DFT results

With PBEsol, we obtain for the anatase titanium dioxide(110) surface (I4_1/amd) (d_slab = 4.0 Å) a mean distance to the nearest neighbour of 1.822 Å, a distance between the film's outermost nuclei of 2.795 Å and a shortest distance between two atoms of 1.782 Å.

With r²SCAN, we obtain for the wurtzite aluminum arsenide(10-10) surface (d_slab = 10.4 Å) a mean distance to the nearest neighbour of 2.414 Å, a distance between the film's outermost nuclei of 8.560 Å and a shortest distance between two atoms of 2.346 Å.

With PBEsol, we obtain for the W4Mo(0001) surface (R-3m) (d_slab = 4.5 Å) a mean distance to the nearest neighbour of 2.478 Å, a distance between the film's outermost nuclei of 3.154 Å and a shortest distance between two atoms of 2.421 Å.

With LDA, we obtain for the (311) surface of Al2Ru (Fm-3m) (12.2 Å film) a mean distance to the nearest neighbour of 2.430 Å, a distance between the film's outermost nuclei of 10.87 Å and a shortest distance between two atoms of 2.349 Å.

Calculations on the In2AsSb(11-20) surface (R-3m) (d_slab = 8.3 Å) with PBE yield a mean distance to the nearest neighbour of 2.813 Å, a distance between the film's outermost nuclei of 6.456 Å and a shortest distance between two atoms of 2.727 Å.

With PBE, we obtain for the ZrTiN2(10-10) surface (R-3m) (d_slab = 3.6 Å) a mean distance to the nearest neighbour of 2.047 Å, a distance between the film's outermost nuclei of 4.056 Å and a shortest distance between two atoms of 1.945 Å.

With PBE+D3(BJ), we obtain for a nanosheet of InGaSe2 (Cm) (2-layer) a mean distance to the nearest neighbour of 2.531 Å, a height between the outermost atoms of 13.48 Å and a mean spacing of the layers of 8.166 Å.

With PBE, we obtain for the orthorhombic dimolybdenum carbide(010) surface (d_slab = 12.1 Å) a mean distance to the nearest neighbour of 2.085 Å, a distance between the film's outermost nuclei of 10.71 Å and a shortest distance between two atoms of 2.026 Å.

Calculations on the (11-20) facet of copper chromium disulfide (CuCrS2) (R3m) (d_slab = 6.9 Å) with PBEsol yield a mean distance to the nearest neighbour of 2.227 Å, a distance between the film's outermost nuclei of 5.472 Å and a shortest distance between two atoms of 2.172 Å.

With PBE, we obtain for the (11-20) facet of zinc germanium nitride (ZnGeN2) (R3m) (d_slab = 6.4 Å) a mean distance to the nearest neighbour of 1.865 Å, a distance between the film's outermost nuclei of 5.385 Å and a shortest distance between two atoms of 1.776 Å.

With PBE, we obtain for the (110) surface of stishovite (SiO2) (P42/mnm) (6.0 Å film) a mean distance to the nearest neighbour of 1.717 Å, a distance between the film's outermost nuclei of 5.564 Å and a shortest distance between two atoms of 1.678 Å.

With PBE, we obtain for the cubic gallium antimonide(110) surface (d_slab = 11.0 Å) a mean distance to the nearest neighbour of 2.678 Å, a distance between the film's outermost nuclei of 9.314 Å and a shortest distance between two atoms of 2.659 Å.

With PBEsol, we obtain for a (110) film of InN (about 8 Å thick, with Sc for the outermost In) a mean distance to the nearest neighbour of 2.184 Å, a height between the outermost atoms of 6.448 Å and a distance from a replaced site to the nearest atom of the rest of the film of 2.102 Å.

Calculations on the (11-20) surface of Re3N (P-6m2) (8.4 Å film) with PBEsol yield a mean distance to the nearest neighbour of 2.192 Å, a distance between the film's outermost nuclei of 6.966 Å and a shortest distance between two atoms of 1.966 Å.

With PBE, we obtain for the (010) facet of hafnium titanate (HfTiO4) (Pc) (d_slab = 15.0 Å) a mean distance to the nearest neighbour of 1.904 Å, a distance between the film's outermost nuclei of 14.40 Å and a shortest distance between two atoms of 1.775 Å.

Calculations on a (001) thin film of tantalum disilicide (TaSi2) (about 9 Å thick, with zirconium in place of the outermost tantalum) with PBE yield a mean distance to the nearest neighbour of 2.584 Å, a height between the outermost atoms of 6.882 Å and a distance from a replaced site to the nearest atom of the rest of the film of 2.711 Å.

Calculations on a nanosheet of MoSeTe (P6_3mc) (1-layer) with rev-vdW-DF2 yield a mean distance to the nearest neighbour of 2.610 Å, a height between the outermost atoms of 3.495 Å and a lattice constant a of 3.421 Å.

With r²SCAN, we obtain for the (11-20) surface of Pb2TeS (R-3m) (6.5 Å film) a mean distance to the nearest neighbour of 2.929 Å, a distance between the film's outermost nuclei of 4.754 Å and a shortest distance between two atoms of 2.786 Å.

With r²SCAN, we obtain for the GeZrO4(010) surface (Cmmm) (d_slab = 10.0 Å) a mean distance to the nearest neighbour of 1.941 Å, a distance between the film's outermost nuclei of 9.164 Å and a shortest distance between two atoms of 1.839 Å.

With PBE, we obtain for the (311) facet of cobalt (Co) (Fm-3m) (d_slab = 13.8 Å) a mean distance to the nearest neighbour of 2.444 Å, a distance between the film's outermost nuclei of 12.50 Å and a shortest distance between two atoms of 2.395 Å.

Calculations on the (101) facet of cupric oxide (CuO) (P4_2/mmc) (d_slab = 5.0 Å) with PBEsol yield a mean distance to the nearest neighbour of 1.848 Å, a distance between the film's outermost nuclei of 3.540 Å and a shortest distance between two atoms of 1.824 Å.

With PBE, we obtain for the hexagonal cesium cadmium bromide(10-10) surface (d_slab = 6.8 Å) a mean distance to the nearest neighbour of 2.982 Å, a distance between the film's outermost nuclei of 4.364 Å and a shortest distance between two atoms of 2.785 Å.

Calculations on the PtNiGeSi(110) surface (P4mm) (d_slab = 4.8 Å) with PBE yield a mean distance to the nearest neighbour of 2.440 Å, a distance between the film's outermost nuclei of 2.619 Å and a shortest distance between two atoms of 2.406 Å.

Calculations on a nanosheet of WSSe (P3m1) (1-layer) with r2SCAN+D3(BJ) yield a mean distance to the nearest neighbour of 2.451 Å, a height between the outermost atoms of 3.228 Å and a lattice constant a of 3.236 Å.